hexagonal WMoSe<sub>4</sub> (tungsten molybdenum selenide) in P-6m2, neutral molybdenum antisite on the tungsten site, 24-atom simulation cell, with respect to the elemental phases
functional: DFT (LDA)
remark: doubtful: it includes the strain energy of another functional's geometry
energy of formation: -0.39 eV

MgZn4O5 in R3m, neutral O vacancy (site 1 of 5), 30-atom cell, from the pure elements
functional: DFT (PBE)
energy of formation: 4.21 eV

orthorhombic Pt<sub>10</sub>AuAlP<sub>2</sub> (platinum gold aluminum phosphide) in Pmmm, neutral gold antisite on the platinum site (11-fold site), 28-atom simulation cell, with respect to the elemental phases
functional: DFT (PBE)
energy of formation: 0.65 eV

L12 Pt<sub>3</sub>Zn in Pm-3m, neutral zinc antisite on the platinum site, 32-atom cell, Pt-rich growth conditions
functional: PET-MAD-S 1.6 (machine-learned potential)
energy of formation: 0.86 eV

hexagonal molybdenum mononitride in P6<sub>3</sub>/mmc, neutral nitrogen monovacancy, 32-atom cell, Mo-rich growth conditions
functional: PET-MAD-S 1.6 (machine-learned potential)
energy of formation: 0.41 eV

tetragonal Ba<sub>2</sub>SrTi<sub>3</sub>O<sub>9</sub> (barium strontium titanium oxide) in P4mm, neutral oxygen monovacancy (site 4 of 6), 30-atom simulation cell, with respect to the elemental phases
functional: SevenNet-l3i5 (machine-learned potential)
energy of formation: 4.94 eV

rhombohedral PbSnSe<sub>2</sub> (lead tin selenide) in R-3m, neutral selenium monovacancy, 28-atom simulation cell, with respect to the elemental phases
functional: DFT (PBE)
remark: doubtful: it includes the strain energy of another functional's geometry
energy of formation: 1.87 eV

Ga3AlO6 in R3, neutral O vacancy (site 2 of 2), 40-atom cell, from the pure elements
functional: PBE+D3(BJ)
remark: doubtful: it includes the strain energy of another functional's geometry
energy of formation: 4.68 eV

trigonal TiSnS<sub>2</sub>Te<sub>2</sub> in P3m1, neutral sulfur monovacancy (next to 3 Ti), 24-atom simulation cell, with respect to the elemental phases
functional: PET-OMat-S (machine-learned potential)
remark: doubtful: it includes the strain energy of another functional's geometry
energy of formation: 2.74 eV

ZrSnS4 in P-3m1, neutral S vacancy (next to 3 Zr), 24-atom cell, from the pure elements
functional: DFT (LDA)
remark: doubtful
energy of formation: 3.93 eV

rhombohedral TaSiC<sub>2</sub> in R3m, neutral carbon monovacancy (next to 3 Si and 1 Ta), 28-atom simulation cell, with respect to the elemental phases
functional: DFT (PBE)
energy of formation: 1.50 eV

hexagonal SnSiC<sub>2</sub> in P6<sub>3</sub>mc, neutral silicon self-interstitial, 32-atom simulation cell, with respect to the elemental phases
functional: PBE+rVV10L
remark: doubtful: it includes the strain energy of another functional's geometry
energy of formation: 6.05 eV